Simulation summary

Task: estimate the r2SCAN-D4//ωB97X-D3(BJ) result for the gas-phase dissociative electron attachment e⁻ + MoCl3(OMe) → MoCl2(OMe) + Cl⁻ (remark: not checked against measurements).
Answer: thermochemical threshold at 0 K 0.02 eV

Q: What does r2SCAN-D4//ωB97X-D3(BJ) give for the dissociative attachment process e + TiOBr → O + TiBr⁻ in the gas phase (remark: not checked against measurements)?
A: The thermochemical threshold at 0 K is 6.15 eV.

Task: estimate the B2GP-PLYP-D3(BJ)//ωB97X-D3(BJ) result for SnCl4⁻ formation through loss of neutral H2O in DEA to gaseous SnCl4(OH2) (remark: not checked against measurements).
Answer: thermochemical threshold at 0 K -2.21 eV

Task: estimate the B2GP-PLYP-D3(BJ)//ωB97X-D3(BJ) result for the gas-phase dissociative ionization e⁻ + IrCp(C2Me2)(CO) → IrCp(CO)⁺ + MeC≡CMe + 2 e⁻ (C2Me2: 2-butyne) (remark: not checked against measurements).
Answer: thermochemical threshold at 0 K 9.70 eV

Task: estimate the PBE0-D3(BJ)//ωB97X-D3(BJ) result for dissociative electron ionisation of an isolated AlBr molecule (products: Al, Br⁺, 2 e⁻) (remark: not checked against measurements).
Answer: thermochemical threshold at 0 K 16.20 eV

Q: What does ωB97M-V//ωB97X-D3(BJ) give for the gas-phase DEA reaction IrOBr4 + e⁻ → IrBr4 + O⁻ (remark: not checked against measurements; unsure, as CCSD(T) disagrees; a ground state's spin is unsure)?
A: The thermochemical threshold at 0 K is 1.41 eV.

Task: estimate the PBE0-D3(BJ)//ωB97X-D3(BJ) result for the electron-induced dipolar dissociation of gaseous LaO(OH) into O⁻ and La(OH)⁺ (remark: not checked against measurements).
Answer: thermochemical threshold at 0 K 11.02 eV

Task: estimate the CCSD(T)//ωB97X-D3(BJ) result for AlH2⁻ formation through loss of neutral NH2 in DEA to gaseous AlH2(NH2) (remark: not checked against measurements).
Answer: thermochemical threshold at 0 K 3.56 eV

Q: What does ωB97M-V//ωB97X-D3(BJ) give for the gas-phase dissociative ionization e⁻ + In(NHMe) → In⁺ + NHMe + 2 e⁻ (remark: not checked against measurements)?
A: The thermochemical threshold at 0 K is 8.43 eV.

Task: estimate the ωB97M-V//ωB97X-D3(BJ) result for the gas-phase ion-pair formation e⁻ + AsH2Me → AsHMe⁺ + H⁻ + e⁻ (remark: not checked against measurements).
Answer: thermochemical threshold at 0 K 10.73 eV

Task: estimate the B2GP-PLYP-D3(BJ)//ωB97X-D3(BJ) result for the gas-phase dissociative ionization e⁻ + SiCl2(NEt2) → SiCl(NEt2)⁺ + Cl + 2 e⁻ (remark: not checked against measurements).
Answer: thermochemical threshold at 0 K 10.93 eV

Q: What does PBE0-D3(BJ)//ωB97X-D3(BJ) give for the gas-phase dissociative ionization e⁻ + Mo(NtBu)2(OH) → Mo(NtBu)(OH) + NtBu⁺ (rearranged) + 2 e⁻ (remark: not checked against measurements)?
A: The thermochemical threshold at 0 K is 10.22 eV.

Q: What does CCSD(T)//ωB97X-D3(BJ) give for the gas-phase DEA reaction RuO2Br2 + e⁻ → RuO2Br + Br⁻ (remark: not checked against measurements; some of this molecule's thresholds have a large triples correction)?
A: The thermochemical threshold at 0 K is -1.35 eV.

Q: What does r2SCAN-D4//ωB97X-D3(BJ) give for the gas-phase dissociative electron attachment e⁻ + Ta(NtBu)H → TaH + NtBu⁻ (remark: not checked against measurements; a ground state's spin is unsure; lacks the spin-orbit correction)?
A: The thermochemical threshold at 0 K is 5.90 eV.

Task: estimate the ωB97M-V//ωB97X-D3(BJ) result for the dissociative attachment process e + H2CN → N + CH2⁻ in the gas phase (parent molecule: methaniminyl radical) (remark: not checked against measurements).
Answer: thermochemical threshold at 0 K 5.85 eV

Task: estimate the B2GP-PLYP-D3(BJ)//ωB97X-D3(BJ) result for the gas-phase ion-pair formation e⁻ + MoMeF3 → MoMeF2⁺ + F⁻ + e⁻ (remark: not checked against measurements).
Answer: thermochemical threshold at 0 K 10.16 eV

Task: estimate the r2SCAN-D4//ωB97X-D3(BJ) result for the gas-phase ion-pair formation e⁻ + InH2(OEt) → InH2⁻ + OEt⁺ (rearranged) + e⁻ (remark: not checked against measurements).
Answer: thermochemical threshold at 0 K 8.23 eV

Task: estimate the PBE0-D3(BJ)//ωB97X-D3(BJ) result for the gas-phase dissociative electron attachment e⁻ + BeMe2 → BeMe⁻ + CH3 (remark: not checked against measurements).
Answer: thermochemical threshold at 0 K 3.36 eV

Task: estimate the CCSD(T)//ωB97X-D3(BJ) result for the gas-phase ion-pair formation e⁻ + IrCp(C2H4) → IrCp⁻ + C2H4⁺ + e⁻ (remark: not checked against measurements).
Answer: thermochemical threshold at 0 K 12.18 eV

Q: What does PBE0-D3(BJ)//ωB97X-D3(BJ) give for the gas-phase DEA reaction GeH2I2 + e⁻ → GeH2I + I⁻ (remark: not checked against measurements)?
A: The thermochemical threshold at 0 K is -0.25 eV.

Q: What does CCSD(T)//ωB97X-D3(BJ) give for the polar dissociation of an isolated SiF3(NH3) molecule to SiF3⁻ and NH3⁺ by electron impact (remark: not checked against measurements)?
A: The thermochemical threshold at 0 K is 8.15 eV.

Q: What does r2SCAN-D4//ωB97X-D3(BJ) give for the reaction Mo(C6H6)(CO)(g) + e⁻ → Mo(C6H6)⁺(g) + CO(g) + 2e⁻ (remark: not checked against measurements)?
A: The thermochemical threshold at 0 K is 8.24 eV.

Task: estimate the r2SCAN-D4//ωB97X-D3(BJ) result for e + ZrCl2Br → Cl + ZrClBr+ + 2e (dissociative ionization, gas phase) (remark: not checked against measurements).
Answer: thermochemical threshold at 0 K 12.42 eV

Task: estimate the B2GP-PLYP-D3(BJ)//ωB97X-D3(BJ) result for the gas-phase dissociative electron attachment e⁻ + ZnEt(tBu) → ZnEt + tBu⁻ (remark: not checked against measurements).
Answer: thermochemical threshold at 0 K 2.61 eV